DFT results

r²SCAN+rVV10 run on cesium antimony bromide (0001) (space group P-3m1, trigonal) finished: specific surface energy = 0.14 J/m²
r²SCAN+rVV10 run on Cs2Ga6Ge3Te14 (space group P-3m1), (10-10) surface finished: specific surface energy = 0.30 J/m²
r²SCAN+rVV10 run on SrHgSn intermetallic (space group F-43m, cubic), (110) surface plane finished: specific surface energy = 0.76 J/m²
r2SCAN run on RbLi(NO3)2 (space group P212121), (210) surface finished: specific surface energy = 0.21 J/m²
r2SCAN run on zircon-type ScPO4 (space group I41/amd), (100) surface finished: specific surface energy = 0.75 J/m²
r2SCAN run on W4Tc intermetallic (space group I4/m, tetragonal), (100) surface plane finished: specific surface energy = 3.61 J/m²
r2SCAN run on NaSrP (space group P4/nmm), (101) surface finished: specific surface energy = 0.65 J/m²
r2SCAN run on Tb6CrSbTe (21-30) (space group P-6, hexagonal) finished: specific surface energy = 0.90 J/m²
r²SCAN+U run on La2NiO4 (space group P42/ncm), (111) surface finished: specific surface energy = 1.07 J/m²
r2SCAN run on GaTi2SbO8 (201) (space group P2/m, monoclinic) finished: specific surface energy = 1.10 J/m²
r2SCAN run on SrNdCrRuO6 (100) (space group P2_1, monoclinic) finished: specific surface energy = 1.38 J/m²
r2SCAN run on ScNiBe2 intermetallic (space group R-3m, rhombohedral), (10-11) surface plane, without spin polarization finished: specific surface energy = 1.85 J/m²